| Compound | System | Method | Remark | Minimum segregation energy over all sites, relative to a substitutional site in bulk Si (negative if bound) [eV] |
|---|---|---|---|---|
| As substituting for Si at the Σ5 (310)[001] symmetric tilt grain boundary in diamond-cubic Si | q = +1, boundary area per solute 0.94 nm² | DD-PBE0 | not checked against measurements; no finite-size charge correction | -0.13 |